Calculated properties

crystal, case, functional, remark, result
InF3(01-12), "ligand transfer F* + AlCl(CH3)2 → Cl* + AlF(CH3)2, which hands Cl to a top In atom (originally bonded to 6 F; already with 1 Cl in place of as many F), 1.17 nm² cell", RPBE//r2SCAN+rVV10, not checked against measurements, energy of the most strongly bound state found relative to the separated reactants -1.37 eV
(100) HfF4, "ligand transfer F* + SiCl3(CH3) → Cl* + SiFCl2(CH3), which hands Cl to a top Hf atom (originally bonded to 6 F), A = 1.52 nm² per surface cell", rev-vdW-DF2//r2SCAN+rVV10, not checked against measurements, energy of the most strongly bound state found relative to the separated reactants -0.91 eV; reaction energy from the most strongly bound state found to the separated products 0.70 eV